Calculated properties

| formula | space group | system | functional | result |
|---|---|---|---|---|
| CsLiS | P4/nmm, tetragonal | - | r²SCAN | formation energy -1.38 eV/atom |
| ordered Hf<sub>0.5</sub>Zr<sub>0.5</sub>O<sub>2</sub> | Cmmm, orthorhombic | temperature: 300, grain: 20, mass of: Hf, mass: 118.7 | Boltzmann equation in r2SCAN, with Hf's mass set to 118.7 | mean lattice thermal conductivity in grains of 20 nm at 300 K by the Boltzmann equation in r2SCAN, with one element's mass changed 7.84 W/(m K) |